r²SCAN gives the (11$\bar{2}$0) face of MgLaPdAg [R3m] (d$_{slab}$ = 4.6 Å) an average nearest-neighbor distance of 2.773 angstrom, a slab thickness between the outermost nuclei of 3.228 angstrom and a minimum interatomic distance of 2.660 angstrom.